Calculations on HCl-adsorbed anatase TiO2(001) (10.9 HCl/nm², initially bare) (1.28 nm² surface cell) with r2SCAN+rVV10 (remark: a rebuilt layer, which a real surface needn't reach; from a provisional projection; the starting surface has a lower form) yield a mean ICOHP of the intact back bonds to O before the modification (surface Ti bonded to 1 Cl of the added atoms) of -4.51 eV and a mean ICOHP of the intact back bonds to O after the modification (surface Ti bonded to 1 Cl of the added atoms) of -4.57 eV. With r2SCAN+rVV10, we obtain for hexagonal La2O3(0001), initially bare, with 1.7 O per nm² each replaced by 2 F (1.20 nm² surface cell) (remark: from a provisional projection) a mean ICOHP of the intact back bonds to O before the modification (surface La bonded to 1 F of the added atoms) of -3.28 eV and a mean ICOHP of the intact back bonds to O after the modification (surface La bonded to 1 F of the added atoms) of -3.42 eV. Calculations on a rearranged OH-bearing amorphous SiO2 surface at an adsorbed HCl coverage of 0.7 nm⁻² (1.45 nm² surface cell) with r2SCAN+rVV10 (remark: a rebuilt layer, which a real surface needn't reach; from a provisional projection; one patch of a glass that a learned potential made) yield a mean ICOHP of the intact back bonds to O before the modification (surface Si bonded to 1 Cl of the added atoms) of -8.39 eV and a mean ICOHP of the intact back bonds to O after the modification (surface Si bonded to 1 Cl of the added atoms) of -8.53 eV. Calculations on amorphous InGaZnO4 with 3.4 HF nm⁻² adsorbed on the clean surface (1.16 nm² surface cell) with r2SCAN+rVV10 (remark: a rebuilt layer, which a real surface needn't reach; from a provisional projection; one patch of a glass that a learned potential made) yield a mean ICOHP of the intact back bonds to O before the modification (surface Zn bonded to 1 F of the added atoms) of -2.02 eV and a mean ICOHP of the intact back bonds to O after the modification (surface Zn bonded to 1 F of the added atoms) of -1.83 eV. Calculations on clean bixbyite Y2O3(111) with 6.2 O/nm² exchanged for S (1.94 nm² surface cell) with r2SCAN+rVV10 (remark: a rebuilt layer, which a real surface needn't reach; from a provisional projection) yield a mean ICOHP of the intact back bonds to O before the modification (surface Y bonded to 1 S of the added atoms) of -3.73 eV and a mean ICOHP of the intact back bonds to O after the modification (surface Y bonded to 1 S of the added atoms) of -3.84 eV. With r2SCAN+rVV10, we obtain for a rearranged form of hydroxylated tetragonal SrTiO3(001), SrO-ended, with OH that bridge two Sr and lattice OH, after replacing 5.0 OH per nm² by Br (1.21 nm² cell) (remark: a rebuilt layer, which a real surface needn't reach; from a provisional projection) a mean ICOHP of the intact back bonds to O before the modification (surface Sr bonded to 2 Br of the added atoms) of -0.69 eV and a mean ICOHP of the intact back bonds to O after the modification (surface Sr bonded to 2 Br of the added atoms) of -0.66 eV.